ZrSr₆O₈ (Fm3̄m) by SOGGA11 → heat of formation -2.43 eV/atom
ScInTe3 (Cmc21) by r2SCAN+rVV10 → heat of formation -0.92 eV/atom
Mg₂Sr₃BaSi₄O₁₄ (Cm) by vdW-DF-C09 (remark: doubtful: it includes the strain energy of another functional's geometry) → heat of formation -3.18 eV/atom
Lu₂Si₂O₇ (P2₁/c) by r2SCAN+rVV10 → heat of formation -3.54 eV/atom
Pt₆Mg₂B (Fm3̄m) by DFT-PBEsol → heat of formation -0.66 eV/atom
Sc2PtSn (P4/mmm) by DFT (r2SCAN) → heat of formation -0.95 eV/atom
IrTi₂Si₂ (C2/m) by PET-OMAD-S (machine-learned potential) → heat of formation -0.89 eV/atom
YRhBi2 (P4/nmm) by PET-MAD-S 1.6 (machine-learned potential) → heat of formation -0.62 eV/atom
Ga₇Zr₃ (C2/m) by PET-OMat-S (machine-learned potential) → heat of formation -0.51 eV/atom
Co₁₂W₂Ta (I4/m) by DFT-PBEsol → heat of formation -0.03 eV/atom
ordered Nb₃Te₀.₅S₀.₅ (Pm3̄) by DFT (r2SCAN) → heat of formation -0.19 eV/atom
Pb₂SrTeSe₂ (Imm2) by PET-MAD-S 1.6 (machine-learned potential) → heat of formation -1.16 eV/atom
Ir₂RuTiO₈ (Imm2) by r2SCAN+D3(BJ) → heat of formation -1.56 eV/atom
Nb₃Ge (Cmcm) by DFT (LDA) (remark: doubtful: it includes the strain energy of another functional's geometry) → heat of formation -0.27 eV/atom
Al₃In₂P₃S₃ (Pmm2) by PET-MAD-S 1.6 (machine-learned potential) → heat of formation -0.76 eV/atom
PdMoHf₂ (P4/mmm) by hybrid DFT (HSE06) (remark: doubtful: it includes the strain energy of another functional's geometry) → heat of formation -0.49 eV/atom
Fe₄ZrSi₂ (P4₂/mnm) by r2SCAN+rVV10 → heat of formation -0.40 eV/atom
PdRuAs (F4̄3m) by hybrid DFT (HSE06) (remark: doubtful: it includes the strain energy of another functional's geometry) → heat of formation -0.35 eV/atom
Zn₂GeSi₂O₈ (C2/m) by SevenNet-l3i5 (machine-learned potential) → heat of formation -1.98 eV/atom
CrSeBr (P3m1) by DFT (LDA) → heat of formation -0.66 eV/atom
Nb₂PtS₄Se₂ (C2/m) by DFT (LDA) (remark: doubtful: it includes the strain energy of another functional's geometry) → heat of formation -0.89 eV/atom
ZnHg₂MgSe₄ (I4̄2m) by DFT-PBEsol → heat of formation -0.57 eV/atom
GaTaHfC (P3̄m1) by DFT-PBEsol → heat of formation -0.70 eV/atom
Pt₂Fe (P6̄2m) by DFT-PBEsol → heat of formation -0.16 eV/atom
Ta7Ag (Im-3m) by SCAN → heat of formation 0.12 eV/atom
V₃NbTe₈ (R3̄m) by r2SCAN+D3(BJ) → heat of formation -0.44 eV/atom
In₂BPAs₂ (Imm2) by DFT-PBEsol → heat of formation 0.12 eV/atom
Al₃Fe₂Si (Fd3̄m) by optB88-vdW (remark: doubtful: it includes the strain energy of another functional's geometry) → heat of formation -0.39 eV/atom
Sr₃Na₃AsSb₂ (P6̄2m) by DFT (r2SCAN) → heat of formation -1.04 eV/atom
PdBr3 (C2/m), sheet, 1 layer by MACE-MPA-0 (machine-learned potential) (remark: doubtful: it includes the strain energy of another functional's geometry) → heat of formation -0.40 eV/atom
YbTl3 (Pm-3m) by DFT (r2SCAN) (remark: doubtful: two programs disagree under PBEsol) → heat of formation -0.34 eV/atom; vs experimental value: formation enthalpy -26.21 kcal/mol (AuCu3 type, 298 K, DTA)
SnHoMg (I4/mmm) by PET-OMat-S (machine-learned potential) → heat of formation -0.55 eV/atom